Computed values

compound & system & functional & remark & modification-induced vacuum level shift, measured against the potential deep inside the slab [eV] \\
\hline
O-modified Cl:Si$_{0.5}$Ge$_{0.5}$(100)-(2×1) (0.8 O adsorbed per nm², initially one Cl per dimer atom) & 1.23 nm² cell & r²SCAN+rVV10 & a rebuilt layer, which a real surface needn't reach; one random arrangement of the alloy; this method missed its lab check on level shifts & 0.00 \\
Si(110) with a full top-site H termination (one H per top Si atom) after adsorbing 4.8 H per nm² & 1.25 nm² cell & r²SCAN+rVV10 & a rebuilt layer, which a real surface needn't reach; this method missed its lab check on level shifts & 0.06 \\
bare 2×1-reconstructed diamond(100), dimers symmetric, following hydrogen adsorption to 15.8 × 10¹⁴ cm⁻² & 1.01 nm² cell & HSE06//r²SCAN+rVV10 & r2SCAN+rVV10 missed its lab check on level shifts; r2SCAN+rVV10's magnetism here may be an artefact & -2.69 \\
initially bare bixbyite In2O3(111), after replacing 10.1 O per nm² by S & 1.78 nm² cell & RPBE//r²SCAN+rVV10 & a rebuilt layer, which a real surface needn't reach & 1.12 \\
4H-SiC(0001), with one H on each top Si atom, after adsorbing 2.0 O per nm² & 0.98 nm² cell & rev-vdW-DF2//r²SCAN+rVV10 & a rebuilt layer, which a real surface needn't reach; on the hexagonally stacked one of this polytype's two terraces; r2SCAN+rVV10 missed its lab check on level shifts & -0.26 \\
a rearranged form of fluorinated monoclinic ZrO2(-111), with F, after replacing 0.8 O per nm² by 2 F each & 1.33 nm² cell & RPBE//r²SCAN+rVV10 & a rebuilt layer, which a real surface needn't reach & 0.08 \\
OH-terminated a-SiO$_{2}$ (rearranged) after substitution of Cl for 0.7 OH per nm² & 1.45 nm² cell & HSE06//r²SCAN+rVV10 & one patch of a glass that a learned potential made & 0.11 \\
a rearranged form of bare monoclinic HfO2(001), after adsorbing 2.8 HBr per nm² & 1.05 nm² cell & rev-vdW-DF2//r²SCAN+rVV10 & - & 0.16 \\
a rearranged form of bare β-Ga2O3(010), after adsorbing 5.1 HCl per nm² & 1.37 nm² cell & RPBE//r²SCAN+rVV10 & a rebuilt layer, which a real surface needn't reach & -0.23 \\
initially bare MgO(100) after substitution of 0.7 O per nm², each by 2 Cl & 1.41 nm² cell & RPBE//r²SCAN+rVV10 & - & 1.06 \\
initially bare Ge(100), with buckled dimers (p(2×2)), after adsorbing 9.4 F per nm² & 1.28 nm² cell & r²SCAN+rVV10 & a rebuilt layer, which a real surface needn't reach; this method missed its lab check on level shifts & 2.32 \\
initially bare AlN(10-10), after adsorbing 6.5 HCl per nm² & 0.93 nm² cell & HSE06//r²SCAN+rVV10 & - & 2.36 \\
initially pristine α-MoO$_{3}$(010) after substitution of 2 F for each of 3.1 O atoms per nm² & 1.29 nm² cell & HSE06//r²SCAN+rVV10 & a rebuilt layer, which a real surface needn't reach; the slab may be too thin & -0.35 \\
fluorinated (110) surface of rutile SnO$_{2}$, with initial terminal and bridging F coverages of 4.7 and 4.7 nm⁻², respectively, after substituting 2 F for each of 4.7 O per nm² & 1.29 nm² cell & r²SCAN+rVV10 & a rebuilt layer, which a real surface needn't reach; sensitive to the slab's thickness & 0.69 \\
initially clean a-Al$_{2}$O$_{3}$ after O → 2 Cl exchange at 7.2 O sites per nm² & 1.11 nm² cell & HSE06//r²SCAN+rVV10 & a rebuilt layer, which a real surface needn't reach; one patch of a glass that a learned potential made & 1.87 \\
HBr/InP(110) (2.0 molecules nm⁻² adsorbed on the clean surface) & 1.47 nm² cell & r²SCAN+rVV10 & this method missed its lab check on level shifts & 0.71 \\